formula	symmetry	case	functional	remark	result
TaP	No. 109	isolated 1.14 nm thick (001) slab, thickness: 8 atomic layers, termination: asymmetric (Ta on top), top-side adsorbate: ordered F at 9 atoms/nm², temperature: 300 K, transport axis: in-plane <100> with the higher conductance	PBEsol + non-self-consistent spin-orbit coupling on rescaled r2SCAN geometries	not checked against measurements	ballistic conductance divided by width (G_b/W) 7.04 G₀/nm; conductance per unit cross-section in the ballistic limit 0.482 ×10¹⁵ S/m²; Sharvin conductance per unit area relative to the bulk value 13.5; ratio of electrical conductivity to that of the bulk for a common constant relaxation time 14.1
TiSi2	No. 63	isolated 2.25 nm thick (010) slab, 16-atomic-layer slab, both surfaces Si-terminated, unrelaxed spacing of 1.99 Å to the subsurface Ti layer, T = 300 K, transport along [001]	PBEsol on rescaled r2SCAN geometries	not checked against measurements	ballistic conductance divided by width (G_b/W) 13.4 G₀/nm; conductance per unit cross-section in the ballistic limit 0.464 ×10¹⁵ S/m²; Sharvin conductance per unit area relative to the bulk value 1.21; ratio of electrical conductivity to that of the bulk for a common constant relaxation time 1.07
NbAs	No. 109	isolated 0.69 nm thick (100) slab, 4-atomic-layer film with current flowing along [010] at 300 K	DFT-r2SCAN	not checked against measurements; magnetic here, unlike the bulk, perhaps spuriously; functionals differ widely on its moments; another spin state competes	ballistic conductance divided by width (G_b/W) 3.73 G₀/nm; conductance per unit cross-section in the ballistic limit 0.417 ×10¹⁵ S/m²; Sharvin conductance per unit area relative to the bulk value 8.26; ratio of electrical conductivity to that of the bulk for a common constant relaxation time 4.64; G↑/(G↑ + G↓) in the ballistic limit (↑ = majority spin) 39 %
Os2Al3	No. 139	isolated 1.76 nm thick (110) slab, 8-atomic-layer film with current flowing along [1-1-1] at 300 K	PBEsol on rescaled r2SCAN geometries	not checked against measurements	ballistic conductance per unit width at E − E_F = -0.2 eV 9.44 G₀/nm; ballistic conductance per unit width at E − E_F = -0.1 eV 8.93 G₀/nm; ballistic conductance per unit width at E − E_F = +0.1 eV 6.44 G₀/nm; ballistic conductance per unit width at E − E_F = +0.2 eV 5.76 G₀/nm
Co	No. 225	isolated 1.84 nm thick (110) slab, 15-atomic-layer film with current flowing along [001] at 300 K	r2SCAN on rescaled PBEsol geometries	not checked against measurements; a lower magnetic state may have been missed	ballistic conductance divided by width (G_b/W) 27.0 G₀/nm; conductance per unit cross-section in the ballistic limit 1.12 ×10¹⁵ S/m²; Sharvin conductance per unit area relative to the bulk value 0.892; ratio of electrical conductivity to that of the bulk for a common constant relaxation time 0.751; G↑/(G↑ + G↓) in the ballistic limit (↑ = majority spin) 41 %
CoSi	No. 198	isolated 0.62 nm thick (110) slab, Si-terminated 12-layer film, both faces cut 0.58 Å above the next Co/Si layer, one-sided ordered O adsorption of 3.7 atoms/nm² on top, at 300 K, conduction along [001]	RPBE on rescaled r2SCAN geometries	not checked against measurements; functionals differ widely on its moments	ballistic conductance divided by width (G_b/W) 2.76 G₀/nm; conductance per unit cross-section in the ballistic limit 0.340 ×10¹⁵ S/m²; Sharvin conductance per unit area relative to the bulk value 4.51; ratio of electrical conductivity to that of the bulk for a common constant relaxation time 4.09; G↑/(G↑ + G↓) in the ballistic limit (↑ = majority spin) 42 %; ballistic conductance ratio G/G_clean (same crystallographic direction) 0.953
TaSi2	P6222	free-standing 0.66 nm thick (0001) film, 3 atomic layers, 300 K, current along [11-20]	PBEsol + non-self-consistent spin-orbit coupling on rescaled r2SCAN geometries	not checked against measurements	ballistic conductance per unit width at E − E_F = -0.2 eV 5.91 G₀/nm; ballistic conductance per unit width at E − E_F = -0.1 eV 6.20 G₀/nm; ballistic conductance per unit width at E − E_F = +0.1 eV 5.25 G₀/nm; ballistic conductance per unit width at E − E_F = +0.2 eV 5.05 G₀/nm
NiAl	Pm-3m	free-standing 5.06 nm thick (110) film, 25 atomic layers, 300 K, current along [1-10]	PBEsol on rescaled r2SCAN geometries	not checked against measurements	ballistic conductance per unit width at E − E_F = -0.2 eV 57.2 G₀/nm; ballistic conductance per unit width at E − E_F = -0.1 eV 58.3 G₀/nm; ballistic conductance per unit width at E − E_F = +0.1 eV 59.0 G₀/nm; ballistic conductance per unit width at E − E_F = +0.2 eV 58.1 G₀/nm
W	No. 229	isolated 4.94 nm thick (110) slab, 22-atomic-layer film with current flowing along [001] at 300 K	RPBE on rescaled r2SCAN geometries	not checked against measurements	ballistic conductance per unit width at E − E_F = -0.2 eV 56.9 G₀/nm; ballistic conductance per unit width at E − E_F = -0.1 eV 56.7 G₀/nm; ballistic conductance per unit width at E − E_F = +0.1 eV 65.7 G₀/nm; ballistic conductance per unit width at E − E_F = +0.2 eV 72.0 G₀/nm
Os	No. 194	isolated 1.08 nm thick (0001) slab, 5 atomic layers thick, top surface covered by an ordered oxygen overlayer at 7.7 atoms nm⁻², T = 300 K, current ∥ [11-20]	PBEsol + non-self-consistent spin-orbit coupling on rescaled r2SCAN geometries	not checked against measurements	ballistic conductance per unit width at E − E_F = -0.2 eV 13.1 G₀/nm; ballistic conductance per unit width at E − E_F = -0.1 eV 13.8 G₀/nm; ballistic conductance per unit width at E − E_F = +0.1 eV 14.7 G₀/nm; ballistic conductance per unit width at E − E_F = +0.2 eV 15.4 G₀/nm
Al3Ti	No. 139	isolated 1.37 nm thick (112) slab, D0_22, 6 atomic layers thick, T = 300 K, transport along [11-1]	PBEsol on rescaled r2SCAN geometries	not checked against measurements; functionals differ widely on its moments	ballistic conductance per unit width at E − E_F = -0.2 eV 8.33 G₀/nm; ballistic conductance per unit width at E − E_F = -0.1 eV 7.22 G₀/nm; ballistic conductance per unit width at E − E_F = +0.1 eV 7.24 G₀/nm; ballistic conductance per unit width at E − E_F = +0.2 eV 5.87 G₀/nm
Al3Ir	No. 194	isolated 0.46 nm thick (10-10) slab, conduction along [0001] at 300 K, 4 layers of atoms, each face ending in aluminum	PBEsol + non-self-consistent spin-orbit coupling on rescaled r2SCAN geometries	not checked against measurements; partly reconstructed from the ideal cut	ballistic conductance per unit width at E − E_F = -0.2 eV 2.58 G₀/nm; ballistic conductance per unit width at E − E_F = -0.1 eV 2.66 G₀/nm; ballistic conductance per unit width at E − E_F = +0.1 eV 3.25 G₀/nm; ballistic conductance per unit width at E − E_F = +0.2 eV 3.04 G₀/nm
NiSi	No. 62	isolated 1.11 nm thick (001) slab, 16 atomic layers, Si termination top and bottom, bulk-truncated d_12(Si–Ni) = 0.59 Å, ordered F adatoms (5.9 nm⁻²) on the top face only, 300 K, I ∥ [010]	PBEsol on rescaled r2SCAN geometries	not checked against measurements	ballistic conductance per unit width at E − E_F = -0.2 eV 7.59 G₀/nm; ballistic conductance per unit width at E − E_F = -0.1 eV 8.27 G₀/nm; ballistic conductance per unit width at E − E_F = +0.1 eV 7.90 G₀/nm; ballistic conductance per unit width at E − E_F = +0.2 eV 7.36 G₀/nm
Mo2N	No. 141	isolated 1.12 nm thick (101) slab, 18-atomic-layer slab, Mo-terminated on both sides, unrelaxed spacing of 0.94 Å to the subsurface Mo/N layer, T = 300 K, transport along [010]	PBEsol on rescaled r2SCAN geometries	not checked against measurements	ballistic conductance per unit width at E − E_F = -0.2 eV 6.49 G₀/nm; ballistic conductance per unit width at E − E_F = -0.1 eV 6.03 G₀/nm; ballistic conductance per unit width at E − E_F = +0.1 eV 6.43 G₀/nm; ballistic conductance per unit width at E − E_F = +0.2 eV 6.37 G₀/nm
PtAl2	No. 225	isolated 1.08 nm thick (100) slab, conduction along [011] at 300 K, 7 layers of atoms, each face ending in aluminum	RPBE on rescaled r2SCAN geometries	not checked against measurements	ballistic conductance divided by width (G_b/W) 9.79 G₀/nm; conductance per unit cross-section in the ballistic limit 0.692 ×10¹⁵ S/m²; Sharvin conductance per unit area relative to the bulk value 0.800; ratio of electrical conductivity to that of the bulk for a common constant relaxation time 0.662
Pt	No. 225	isolated 0.68 nm thick (111) slab, 3 atomic layers thick, top surface covered by an ordered chlorine overlayer at 7.5 atoms nm⁻², T = 300 K, current ∥ [1-21]	PBEsol + non-self-consistent spin-orbit coupling	not checked against measurements; the adsorbed atoms are so close that they probably repel and overlap	ballistic conductance divided by width (G_b/W) 12.4 G₀/nm; conductance per unit cross-section in the ballistic limit 1.41 ×10¹⁵ S/m²; Sharvin conductance per unit area relative to the bulk value 0.797; ratio of electrical conductivity to that of the bulk for a common constant relaxation time 0.700; ballistic conductance ratio G/G_clean (same crystallographic direction) 0.908